{"formula": "PtAl", "sg": "P213", "case": "O at a vacancy of Pt near Pt on Al's site", "xc": "DFT-r2SCAN", "distance from the O defect atom to the nearest Pt site of the perfect lattice [Å]": 1.14}